Computed values

Formula & Space group & System & Functional & Result \\
\hline
tetragonal ThYLa2 & P4/mmm & - & PBEsol with the coupling to phonons & electronic specific heat coefficient γ 31.87 mJ/(mol K²) \\
Mn2Ga2O7 & Fd-3m & - & r²SCAN+U & cell volume per atom 9.5 Å³ per atom \\
orthorhombic VCu2LiS4 & Fmm2 & - & r²SCAN & Debye sound velocity 2.14 km/s; highest acoustic velocity v_max over all propagation directions 5.63 km/s; min. single-crystal sound speed (all directions) 1.14 km/s; polycrystalline acoustic impedance 12.5 MRayl; κ_min (Cahill, 300 K) 0.59 W/m-K \\
monoclinic TaHf3N5 & Cm & wavelength: 633, thickness: 10 & r²SCAN, from the optical spectrum & free-carrier plasma frequency ω_p 4.77 eV \\
monoclinic LaBeO4B & P21/c & - & HSE & calculated energy gap 6.71 eV \\
orthorhombic AuK2CsO2 & Pnnm & - & HSE & calculated energy gap 2.97 eV \\
orthorhombic TaRb3O4 & Pmmn & - & r²SCAN & cell volume per atom 22.4 Å³ per atom \\
rhombohedral ScLaS2 & R-3m & - & isotropic Eliashberg theory in r²SCAN & isotropic Migdal–Eliashberg critical temperature 0.5 K \\